DFT results

ordered In2S1.5Te1.5 (#8), under biaxial strain of -3% in the (100) plane, other dimensions fixed | MACE-MPA-0+D3(BJ) (machine-learned potential) | strain energy 16.33 meV per atom | mean in-plane stress σ∥ (positive = tensile) -3.518 GPa
NbWSi (#189), in the unit cell of NbMnSi | WC | computed energy gap 0.00 eV
ordered Hf0.75Zr0.25O2 (#38) | HSE06@PBE | computed energy gap 6.43 eV
InGa3Se2S2 (#156), -3% strain applied along the [1-100] axis | PBE+D3(BJ) | computed energy gap 1.15 eV
Lu2ScAlO6 (#87) | PBE | electron effective mass 0.91 m_0
Cd3Hg3S5Se (#156) | MACE-MPA-0 (machine-learned potential) (remark: without LO-TO splitting) | highest-frequency Γ mode without LO–TO splitting 269 1/cm
LaIr3Ge2 (#191), uniaxial ε_[1-100] = +3%, ε⊥ = 0 | AM05 | electronic density of states near the Fermi level (within about 0.2 eV) 0.331 states/eV per atom | strain energy 15.18 meV per atom | uniaxial stress (tension positive) 9.002 GPa
ZnSe2O5 (#15), in the unit cell of CdSe2O5 | PBEsol | hole eff. mass (directional harmonic avg.) 2.774 m_0
Ti2RuAl3 (#119), under biaxial strain of +2.4% in the (001) plane, other dimensions fixed | r2SCAN | electronic density of states near the Fermi level (within about 0.4 eV) 0.490 states/eV per atom
PbGeBr4 (#12) | PBEsol (remark: doubtful) | electron effective mass 0.37 m_0
1T-TiSe2 (#164), ε_biax = +0.75% in the (0001) plane | PBE+D3(BJ) | strain perpendicular to the (0001) plane -0.381 %
In7GaTe4Se4 (#6), -2% strain applied along the [100] axis | r2SCAN+D3(BJ) | atomic volume 31.9 Å3/atom